Q: What does RPBE give for interstitial S solute at the asymmetric 52.2° Σ75 (3 4̄ 0)/(2 1̄1 10) boundary in fcc Cu (rank 57 among 62 sites, lowest MLIP energy first, solute density 1.04 nm⁻²) (remark: not checked against measurements; it moved off that site as it relaxed; may depend on the cell's size)?
A: The energy of segregation from the most favorable bulk Cu site (negative for exothermic segregation) is -0.76 eV.